Simulation summary

crystal, symmetry, case, functional, remark, electron work function [eV]
LaFe2AlO6, "Imm2, No. 44", "(100) slab, t_film = 11.1 Å", PBEsol, doubtful, 5.4
ordered Mg2IrGe0.5Si0.5, "P-6m2, No. 187", "(11-20) slab, t_film = 6.3 Å", r2SCAN+SOC, -, 4.1